Simulation summary

Task: estimate the r2SCAN on HSE06 geometries result for a nearest-neighbor Ti_{Si}–Be_{Si} pair in 4H-silicon carbide (4H polytype, charge 0, spin 1, on the hexagonal site of Si and the quasi-cubic site of Si, about Cs symmetry, nucleus: Si with 4 C at 1.86 to 1.90 Å, 1.86 Å from the atom with the most spin, mean of 2 alike) (remark: the isotropic part lacks core polarization).
Answer: ²⁹Si Fermi contact term 12.5 MHz and anisotropic ²⁹Si hyperfine constant b (A∥ = a + 2b) 0.27 MHz